| formula | symmetry | method | result |
|---|---|---|---|
| Zn$_{2}$Au$_{2}$Sr | No. 139 | r2SCAN meta-GGA | states at Fermi level with spin-orbit coupling 0.39 per eV per atom |
| GaNb$_{2}$Ta | No. 123 | r2SCAN meta-GGA | colour CIELAB (L*) 81; colour CIELAB (a*) 2; colour CIELAB (b*) 4; colour CIELAB (C*) 5 |
| SnMgTe$_{2}$ | No. 156 | r2SCAN+rVV10 | electrons per atom (filled shells, Sn 5s) 1.9; band centre from the valence band top (filled shells, Sn 5s) -5.80 eV; electrons per atom (filled shells, Sn 5p) 1.9; electrons per atom (filled shells, Te 5s) 1.8; band centre from the valence band top (filled shells, Te 5s) -11.05 eV; electrons per atom (filled shells, Te 5p) 4.8 |
| Pt$_{5}$ZrMg$_{4}$ | No. 123 | r2SCAN meta-GGA | calculated band gap with spin-orbit coupling 0.00 eV |
| BiLaLi | No. 194 | r2SCAN+rVV10 | interband ε2 (0.5 eV) 21; interband ε2 (0.75 eV) 21; interband ε2 (1 eV) 20; interband ε2 (1.25 eV) 15; interband ε2 (1.5 eV) 7.0; interband ε2 (2 eV) 8.1 |
| KMo$_{3}$O$_{14}$P$_{2}$ | No. 11 | r2SCAN+U | calculated least direct gap 2.08 eV |
| ULiCsCl$_{5}$ | No. 15 | HSE06 hybrid DFT | sizes of the largest moments within atomic spheres (U) 2.72 μB |
| C$_{18}$H$_{21}$O$_{6}$P | No. 1 | r2SCAN+rVV10 | mean Bader charge (C) 0.16 e; mean Bader charge (H) 0.06 e; mean Bader charge (P) 3.58 e; mean Bader charge (O) -1.29 e |
| PdCaBa | No. 11 | r2SCAN meta-GGA | colour CIELAB (L*) 76; colour CIELAB (a*) -1; colour CIELAB (b*) 15; colour CIELAB (C*) 15 |
| CuNi$_{2}$Sc | No. 139 | r2SCAN meta-GGA | unscreened plasma energy of free electrons 4.46 eV; least unscreened plasma energy over polarisations 3.98 eV; lowest plasmon 13.39 eV; plasmonic quality −ε1/ε2 at 633 nm 0.19; sunlight absorbed by an opaque piece 39 %; daylight through a 10 nm film 21 % |
| Cs$_{3}$N$_{4}$H$_{15}$ | No. 220 | r2SCAN meta-GGA | mean Bader basin volume (Cs) 37.5 Å³; mean Bader basin volume (N) 20.3 Å³; mean Bader basin volume (H) 5.8 Å³ |
| ZnNi$_{2}$Ta | No. 225 | r2SCAN meta-GGA | reflectance (450 nm) 49 %; reflectance (550 nm) 51 %; reflectance (633 nm) 47 %; reflectance (650 nm) 45 % |
| LuSBr | No. 59 | r2SCAN+rVV10 | hole density of states mass 1.3 m_e; effective density of valence states at 300 K 3.6e+19 per cm³; distance to the next valence band 0.00 eV |
| Ga$_{2}$Cu$_{2}$MgSc | No. 164 | r2SCAN meta-GGA | states at the Fermi level 0.41 per eV per atom |
| Cs$_{2}$Te$_{2}$ | No. 55 | HSE06 hybrid DFT | calculated band gap 1.83 eV |
| In$_{2}$Pt$_{8}$P | No. 123 | r2SCAN meta-GGA | permittivity at 633 nm (ε1) -4.5; permittivity at 633 nm (ε2) 34 |